DFT results

Within DFT (r2SCAN), SnN2 (Pa-3) (at 300 K) is found to have a phonon thermal conductivity (κ_ph) of 57 W/m-K, a lattice contribution to thermal conductivity in the isotopically pure limit of 64 W/m-K, a lattice thermal conductivity at a grain size of 100 nm of 19 W/m-K, a lattice thermal diffusivity of 22 mm²/s, a constant-volume heat capacity of 2.56 MJ/(m³ K) and a heat-capacity-weighted anharmonic linewidth (% of frequency) of 0.48.

Conduction-band electrons in Hg1 K2 O2 (I4/mmm) was studied in r2SCAN+SOC, where its maximum power factor divided by relaxation time at room temperature equals 18 ×10¹⁰ W/(m K² s), its maximum power factor divided by relaxation time at 600 K equals 35 ×10¹⁰ W/(m K² s) and its maximum power factor divided by relaxation time at 900 K equals 52 ×10¹⁰ W/(m K² s).

HfTaN (P4/nmm) was studied in PBEsol+SOC, where its ħω_max equals 74 meV.

Within r2SCAN+SOC, Bi1 Sb3 Te6 (R-3m) (remark: The undoped crystal's own electrons and holes change the coefficient by 10 μV/K or more up to 10¹⁸ per cm³ at 300 K, up to 10¹⁹ at 600 K and up to 10²⁰ at 900 K, and the second set's often at heavier doping and lower temperature too. Those values hang on the gap, and on giving electrons and holes the same relaxation time. r2SCAN usually makes a gap too narrow. HSE06 gives these bands a gap of 0.14 eV) is found to have an intrinsic electron or hole concentration at room temperature of 1.1e+18 per cm³, an intrinsic electron or hole concentration at 600 K of 1.2e+19 per cm³ and an intrinsic electron or hole concentration at 900 K of 3.6e+19 per cm³.